A surface P atom (bonded to 3 In, and to W of the adsorbate; 0.3 Å below the adsorbate-free surface's top heavy atom) beside the adsorbed product of the step WF6 → WF5* + F* on clean (110) surface of InP (coverage 0.68 per nm²) was studied in r2SCAN on r2SCAN+rVV10 geometries (remark: the product may have lower forms; less sure, as electrons probably drifted into a level that the hole pulls down), where its final-state Bader charge of P, including the core-hole charge equals -0.92 e.